Computed values

monoclinic Sr<sub>4</sub>NiPd<sub>3</sub>B<sub>4</sub>N<sub>4</sub> [Pm, monoclinic] was studied in r²SCAN, where its K<sub>0</sub> equals 68 GPa.
tetragonal Ag<sub>2</sub>PdCl<sub>4</sub> [P4/ncc, tetragonal] was studied in r²SCAN, where its G equals 7 GPa and its E equals 18 GPa.
Within HSE06, tetragonal AlTi<sub>2</sub>O<sub>5</sub>F [I4/m, tetragonal] is found to have a calculated band gap of 4.10 eV.
The (001) face of tetragonal Ti<sub>5</sub>Ag<sub>4</sub> [I4/mmm, tetragonal] was studied in the study of adsorption in HSE06 (starting from r2SCAN's structures) (remark: on one of two sides that nearly tie), where its HSE06 adsorption energy of Cl equals -1.15 eV.
Within HSE06, tetragonal ThP<sub>2</sub>S<sub>6</sub> [P4<sub>2</sub>/m, tetragonal] is found to have a calculated smallest direct band-gap energy E<sub>g</sub>,dir of 3.60 eV, a bandgap calculated with spin–orbit coupling (SOC) of 3.49 eV, a density of 3.27 g cm⁻³ and an E<sub>compound</sub> − E<sub>competing</sub> phases of -26 meV atom⁻¹.
Within r²SCAN, trigonal AgTi<sub>3</sub>Se<sub>6</sub> [P-31m, trigonal] is found to have a K<sub>0</sub> of 44 GPa.
orthorhombic ThGeTe [Imm2, orthorhombic] was studied in r²SCAN, where its formation enthalpy equals -1.14 eV/atom.
Within HSE06, cubic Zn<sub>3</sub>Sb<sub>2</sub>O<sub>3</sub>F<sub>6</sub> [I-43m, cubic] is found to have a calculated band gap of 4.45 eV.